monoclinic Ag2LiS3SeV (No. 8) | vdW-DF3-opt2 | computed E_gap 0.59 eV
cubic Co6InO8 (No. 225) | DFT (LDA) | computed E_gap 0.00 eV
rhombohedral N2NbRuZr (No. 160), -2% uniaxial strain parallel to [0001] | rSCAN | computed E_gap 0.00 eV
tetragonal Ag4Ca2Ga3Mg (No. 115) | HSEsol | computed E_gap 0.00 eV